Calculated properties

Within r²SCAN, the point defect Ga$_{\mathrm{Ge}}$ in MgAg$_{2}$GeS$_{4}$ (space group No. 82) (1/5 substitution) is found to have a lattice constant a of 5.747 Å, a lattice constant c of 10.82 Å, a mean distance from the doped site to its 4 nearest neighbours of 2.277 Å and a change in volume per atom of -0.110 %.
The point defect O$_{\mathrm{N}}$ (site 2 of 4) in Sc$_{5}$InN$_{6}$ (space group No. 47) (1/12 substitution) was studied in r²SCAN, where its lattice constant a equals 3.195 Å, its lattice constant b equals 4.546 Å, its lattice constant c equals 9.557 Å, its mean distance from the doped site to its 6 nearest neighbours equals 2.319 Å and its change in volume per atom equals -0.219 %.
Within r²SCAN, Sc substituting for Ti (site 2 of 2) in Sr2Ti3O8 (space group C2/m) (1 in 6) is found to have a lattice constant a of 11.80 Å, a lattice constant b of 6.204 Å, a lattice constant c of 5.161 Å, a mean distance from the doped site to its 6 nearest neighbours of 2.109 Å and a change in volume per atom of 2.320 %.
Within r²SCAN, AuAgSb (space group F-43m) is found to have a lattice constant a of 6.485 Å.
The point defect Zr$_{\mathrm{Hf}}$ (8-fold site) in Hf$_{5}$Ir$_{3}$ (space group No. 193) (1/20 substitution) was studied in r²SCAN, where its lattice constant a equals 7.946 Å, its lattice constant c equals 5.505 Å, its mean distance from the doped site to its 8 nearest neighbours equals 2.791 Å and its change in volume per atom equals 0.087 %.
Within GGA-PBEsol, FeRh$_{2}$Ge (space group No. 139) is found to have a lattice constant a of 3.951 Å, a lattice constant c of 6.749 Å, a density of 10.54 g/cm³, a mean distance to the nearest neighbour of 2.598 Å and a shortest distance between two atoms of 2.598 Å.
Within GGA-PBEsol, Au substituting for Ir in MnIrPtGa (space group I-4m2) (1 in 8) is found to have a lattice constant a of 3.976 Å, a lattice constant c of 7.085 Å, a mean distance from the doped site to its 12 nearest neighbours of 2.752 Å and a change in volume per atom of 1.012 %.
Cu substituting for Ag (site 1 of 2) in Pd12Ag3Ga (space group P4/mmm) (1 in 6) was studied in r²SCAN, where its lattice constant a equals 3.956 Å, its lattice constant c equals 15.48 Å, its mean distance from the doped site to its 12 nearest neighbours equals 2.749 Å and its change in volume per atom equals -1.030 %.
In8P2SnAs5 (space group P2) (middle pair) was studied in r²SCAN, where its lattice constant a equals 8.606 Å, its lattice constant b equals 12.51 Å, its lattice constant c equals 8.495 Å and its shortest distance between the two Sn atoms equals 6.038 Å.
The point defect I$_{\mathrm{Te}}$ (site 3 of 6) in a sheet of SnSb$_{3}$Te$_{6}$ (1/12 substitution) was studied in r²SCAN, where its lattice constant a equals 4.292 Å, its lattice constant b equals 7.480 Å, its height between the outermost atoms equals 7.590 Å, its mean distance from the doped site to its 6 nearest neighbours equals 3.310 Å and its change in area per atom equals 1.281 %.
Hf$_{4}$MnFe$_{3}$ (space group No. 123) was studied in GGA-PBEsol, where its lattice constant a equals 3.100 Å and its lattice constant c equals 12.42 Å.
Within r²SCAN, Ga substituting for Si (site 4 of 5) in GeSi7 (space group Pmma) (1 in 28) is found to have a lattice constant a of 3.873 Å, a lattice constant b of 7.696 Å, a lattice constant c of 11.01 Å, a mean distance from the doped site to its 4 nearest neighbours of 2.403 Å and a change in volume per atom of 0.469 %.